Formula, Space group, System, Functional, Remark, Result
CuCoSnSe4, "Imma, No. 74", +3% biaxial strain in the (001) plane, AM05, -, density of states N(E) averaged over approximately EF ± 0.4 eV 0.444 states/eV per atom
CrRhPtPd, "P4mm, No. 99", +3% biaxial strain in the (100) plane, r2SCAN, -, density of states N(E) averaged over approximately EF ± 0.4 eV 0.853 states/eV per atom; largest single-site spin moment (m_max) 2.934 μB; energy relative to the unstrained structure 31.95 meV/atom; average of the two in-plane principal stresses (tension taken as positive) 11.36 GPa
Hf2Nb3MoN6, "Amm2, No. 38", -, r²SCAN+SOC, -, density of states N(E) averaged over approximately EF ± 0.4 eV 0.326 states/eV per atom
La2BiTe, "Cmme, No. 67", -0.75% biaxial strain in the (001) plane, r2SCAN, -, density of states N(E) averaged over approximately EF ± 0.4 eV 0.514 states/eV per atom; energy relative to the unstrained structure 1.238 meV/atom; average of the two in-plane principal stresses (tension taken as positive) -0.751 GPa
Sc2Ni9Ga, "P4/mmm, No. 123", -, r2SCAN, -, density of states N(E) averaged over approximately EF ± 0.4 eV 0.613 states/eV per atom; spin polarisation near the Fermi level -54.74 %; largest single-site spin moment (m_max) 0.417 μB
AgSb2Br12, P-1, -1.2% biaxial strain in the (001) plane, r²SCAN+D3(BJ), -, density of states N(E) averaged over approximately EF ± 0.4 eV 0.446 states/eV per atom; energy relative to the unstrained structure 0.811 meV/atom; average of the two in-plane principal stresses (tension taken as positive) -0.344 GPa
silver bismuth ditelluride, "P4/mmm, No. 123", -, LDA, -, density of states N(E) averaged over approximately EF ± 0.4 eV 0.472 states/eV per atom
Nb4CrB6, Cmmm, -, PBEsol, -, density of states N(E) averaged over approximately EF ± 0.4 eV 0.357 states/eV per atom; spin polarisation near the Fermi level 16.35 %; largest single-site spin moment (m_max) 1.299 μB
Ti2ZrMoS8, "P2/m, No. 10", on the lattice of Ti2ZrMoSe8, LDA, -, density of states N(E) averaged over approximately EF ± 0.4 eV 0.502 states/eV per atom; spin polarisation near the Fermi level 8.95 %; largest single-site spin moment (m_max) 0.777 μB
W3VS7Te, P3m1, spins alternating (0001) planes, r²SCAN+D3(BJ), -, density of states N(E) averaged over approximately EF ± 0.4 eV 0.119 states/eV per atom; largest single-site spin moment (m_max) 0.895 μB
Mo3Ni2AgAl15, Cm, -, PBEsol, -, density of states N(E) averaged over approximately EF ± 0.4 eV 0.501 states/eV per atom
Sr2YO3, "P-3m1, No. 164", P-3m1 order with 33% unlike pairs, HISS+SOC, -, density of states N(E) averaged over approximately EF ± 0.4 eV 0.203 states/eV per atom
NbRu3O8, "C2/m, No. 12", at 20 GPa, BEEF-vdW, -, density of states N(E) averaged over approximately EF ± 0.4 eV 0.688 states/eV per atom
Ba3CaTi4O10, "I4/mmm, No. 139", on the lattice of Ba3EuTi4O10, HSE06, "doubtful: the cells may be in different spin or electronic states, so their differences needn't come from the stated change", density of states N(E) averaged over approximately EF ± 0.4 eV 0.251 states/eV per atom
Ti5Co2, "C2/c, No. 15", at 15 GPa, r2SCAN, "doubtful: the average over energy may be far from the value at the Fermi level itself, and can even change the other way", density of states N(E) averaged over approximately EF ± 0.4 eV 0.936 states/eV per atom
Sn3WSe8, R-3m, -, HSE06, "doubtful: the average over energy may be far from the value at the Fermi level itself, and can even change the other way", density of states N(E) averaged over approximately EF ± 0.4 eV 0.293 states/eV per atom
Hf4Pd2AgAu5, I4mm, I4mm order with 40% unlike pairs, vdW-DF, -, density of states N(E) averaged over approximately EF ± 0.4 eV 0.359 states/eV per atom
MnAg5Al, "P4/mmm, No. 123", -, HSE12, -, density of states N(E) averaged over approximately EF ± 0.4 eV 0.257 states/eV per atom; largest single-site spin moment (m_max) 4.765 μB
BeCu2PbTe4, C2, -, HSE06, -, density of states N(E) averaged over approximately EF ± 0.4 eV 0.163 states/eV per atom
Mo2Re2S7Se, "P3m1, No. 156", -, vdW-DF-cx, -, density of states N(E) averaged over approximately EF ± 0.4 eV 0.513 states/eV per atom
Mg4NiRhRu2Sb4, "I222, No. 23", -, r2SCAN, -, density of states N(E) averaged over approximately EF ± 0.4 eV 0.501 states/eV per atom
Zr2Nb2FeCo, "P42_12, No. 90", -, PBEsol, -, density of states N(E) averaged over approximately EF ± 0.4 eV 1.228 states/eV per atom
Sc2MnCdC, "P4/mmm, No. 123", -, HSE12s, -, density of states N(E) averaged over approximately EF ± 0.4 eV 0.334 states/eV per atom; largest single-site spin moment (m_max) 3.763 μB
La4Zn3, "R-3, No. 148", -, HSE06, -, density of states N(E) averaged over approximately EF ± 0.4 eV 0.933 states/eV per atom
Ti2TaNbCo12, "P4/mmm, No. 123", +1.6% uniaxial strain along [100], WC, -, density of states N(E) averaged over approximately EF ± 0.4 eV 1.266 states/eV per atom
NiTi, "P-3, No. 147", -, r2SCAN, -, density of states N(E) averaged over approximately EF ± 0.4 eV 1.079 states/eV per atom
Ti6C2O, P42/mnm, -, PBEsol, -, density of states N(E) averaged over approximately EF ± 0.4 eV 0.574 states/eV per atom; isotropic shear modulus μ (Hill approximation) 120.1 GPa; VRH Young's modulus 299.7 GPa; c11 316.8 GPa; c12 164.5 GPa; c13 105.2 GPa
Ba3NbFe2S9, "P-3m1, No. 164", at 2 GPa, OFR2, -, density of states N(E) averaged over approximately EF ± 0.4 eV 0.543 states/eV per atom; spin polarisation near the Fermi level -34.48 %; largest single-site spin moment (m_max) 3.020 μB
CrAu3, P63/mmc, spins up-down-up-down, WC, -, density of states N(E) averaged over approximately EF ± 0.4 eV 0.570 states/eV per atom; largest single-site spin moment (m_max) 3.656 μB; total energy with respect to the solution started from parallel spins -5.144 meV per Cr atom
InCuO, "Cmme, No. 67", at 2.5 GPa, PBEsol, doubtful: it relaxed to a cell whose proportions differ from the given one's by over 8%, density of states N(E) averaged over approximately EF ± 0.4 eV 0.201 states/eV per atom
Mg3ZnHf4Co6, Pm, -, HISS, -, density of states N(E) averaged over approximately EF ± 0.4 eV 0.551 states/eV per atom
Ti3Ni4, "R-3, No. 148", at 3 GPa, PBEsol, -, density of states N(E) averaged over approximately EF ± 0.4 eV 0.884 states/eV per atom